Calculated properties

* CH₃CHI adsorbate on Ir(111) with a preadsorbed Me-amd density of 2.5 nm⁻², 1.61 nm² cell, Me-amd: N,N'-dimethylacetamidinate: rev-vdW-DF2 net Bader charge of the adsorbate -0.11 e, Δφ on adsorption 0.00 eV, maximum harmonic vibrational wavenumber of the adsorbate 3016 1/cm
* H₂/Mo(321) with 1.8 preadsorbed C6H5C2H5 per nm², 1.67 nm² cell, PhEt: ethylbenzene: rev-vdW-DF2 (remark: it may split as it lands) net Bader charge of the adsorbate -0.21 e, Δφ on adsorption -0.02 eV, maximum harmonic vibrational wavenumber of the adsorbate 2170 1/cm
* CH₂OH adsorbed on the Ru(0001) surface precovered with 5.9 × 10^14 O atoms/cm², 1.02 nm² surface supercell: rev-vdW-DF2 net Bader charge of the adsorbate -0.14 e, Δφ on adsorption -0.44 eV, maximum harmonic vibrational wavenumber of the adsorbate 3553 1/cm